Compound, Space group, System, Theory, Work function [eV]
tetragonal TiBi4, P4/mcc, "(100) facet, 13.9 Å film", hybrid DFT (HSE06), 4.40
FeCo5Al6, Cmmm, "(010) surface, 18.0 Å film", WC, 4.75
Ge3Te4, -, "thin film exposing the (001) face, about 12 Å thick, with S for the outermost Te", DFT-LDA, 5.32
orthorhombic CsRbAuP, Ama2, "(110) facet, 12.2 Å film", DFT (PBEsol), 1.97
AuInSb, P3m1, "(11-20) surface, 10.1 Å film", hybrid DFT (HSE06), 4.50
rhombohedral Fe2PtNi, R-3m, "(11-20) facet, 5.2 Å film", DFT (r2SCAN), 4.51
Sc3Ir2Co, Cmmm, "(010) surface, 6.7 Å film", DFT (r2SCAN), 4.16
orthorhombic Zr2Pd2Au, Cmcm, "(001) facet, 4.9 Å film", DFT (PBEsol), 4.03